Calculated properties

## Hf₃C₂ (Fddd)
RPBE results
DFT-RPBE adsorption energy E_ads of O: -3.003 eV

## Ni₂Fe₇ (P3̄m1), (011̄3) surface, slab: large
RPBE results
DFT-RPBE adsorption energy E_ads of O: -0.57 eV

## Co5Ga (C2/m), (11-2) surface
RPBE results
DFT-RPBE adsorption energy E_ads of O: -0.009 eV

## NiScLu₂C₄ (Immm), (112) surface, slab: large
RPBE results
DFT-RPBE adsorption energy E_ads of O: -2.007 eV

## ordered In₀.₇₅Al₀.₂₅Sb (P4̄3m), (100) surface
RPBE results
remark: relaxed again to a volume 8% larger than its try's
DFT-RPBE adsorption energy E_ads of O: 0.15 eV
*CO adsorption energy ΔE from RPBE: -0.03 eV
ΔE(*O) − ΔE(*CO) (GGA-RPBE): 0.18 eV

## Mo₃BaSe₃ (P6₃/m), (101̄0) surface
RPBE results
DFT-RPBE adsorption energy E_ads of O: -1.11 eV
*CO adsorption energy ΔE from RPBE: -0.37 eV
ΔE(*O) − ΔE(*CO) (GGA-RPBE): -0.75 eV

## Ta₂Ti₂C₃ (C2/m), (001) surface
RPBE results
DFT-RPBE adsorption energy E_ads of O: -2.787 eV

## IrO3 (R-3c), (11-20) surface
RPBE results
remark: relaxed again to a volume 8% larger than its try's
DFT-RPBE adsorption energy E_ads of O: 3.01 eV
*OH adsorption energy ΔE from RPBE: 1.30 eV
ΔE(*O) − ΔE(*OH) (GGA-RPBE): 1.71 eV